Compound, Space group, Case, Method, Remark, Result
WTe2, -, "sheet, two layers, turned 180°, Te over W", rev-vdW-DF2, -, cell length a 3.547 angstrom; avg. NN distance rNN 2.742 angstrom; z_max − z_min of the atomic positions 10.72 angstrom; spacing d between monolayer centers in the bilayer 7.074 angstrom
ordered In0.5Al0.5Sb, "R3m, No. 160", -, PBE+D3(BJ), -, ΔHf -0.1 eV/atom
InTlMg2H6, "P4/mmm, No. 123", (1+1) SL, MACE-MPA-0 (machine-learned potential), -, bulk elastic modulus 39 GPa
Al2In2SbAsP2, "Pmm2, No. 25", (3+3) SL, GGA-PBEsol, -, ρ 4.435 g/cm³; avg. NN distance rNN 2.483 angstrom; cell length a 4.138 angstrom; unit-cell parameter b 25.11 angstrom; lattice constant c 5.860 angstrom; average nearest-neighbor distance around As (CN = 4) 2.539 angstrom
NiCoRhRu, "Pc, No. 7", (2+2) SL, GGA-PBEsol, -, mean density of states in a window of roughly ±0.4 eV centred on EF 1.251 states/eV per atom; spin polarisation near the Fermi level -20.50 %; max. atomic spin moment ms 1.728 μ_B
nickelous bromide (NiBr2), -, 2D slab, GGA-PBE, -, IP 5.9 eV
PtTiSi, "F-43m, No. 216", -, mBJ, -, hole effective mass mh* harmonically averaged over directions 0.748 m_0
WVSi2C4, "P3m1, No. 156", (1+1) SL, GGA-PBE, -, mean density of states in a window of roughly ±0.4 eV centred on EF 0.471 states/eV per atom
ordered PdSi0.25Ge0.75, "Pm, No. 6", -, GGA-PBEsol, -, mean density of states in a window of roughly ±0.4 eV centred on EF 0.271 states/eV per atom
SnCoCuMn2Ge, "P3m1, No. 156", (2+2) SL, PET-OMat-S (machine-learned potential), -, mean atomic volume 14 Å3/atom
zirconium disulphide (ZrS2), -, 2D slab, HSE, -, calculated energy band gap 1.9 eV
WSiGe, "Pmmn, No. 59", (2+2) SL, GGA-PBE, -, mean density of states in a window of roughly ±0.4 eV centred on EF 0.218 states/eV per atom; arithmetic mean of the Voigt and Reuss shear moduli 157.0 GPa; E_Hill 370.6 GPa; isotropic Poisson ratio (VRH) 0.180; longitudinal wave speed cL in a polycrystal 6.098 km s⁻¹; isotropic aggregate VS 3.808 km s⁻¹
SnSiO4, I-4, -, HSE06@PBE, -, calculated energy band gap 4.9 eV
Pb2CSi, "R3m, No. 160", -, WC, -, ΔHf 1.1 eV/atom
AuAg, "P4/nmm, No. 129", (4+4) SL, PET-OMAD-S (machine-learned potential), -, mean atomic volume 17 Å3/atom
GaInSSe, -, "2D slab, bilayer, parallel stacking, Se over S", RPBE+D3, doubtful, IP 6.3 eV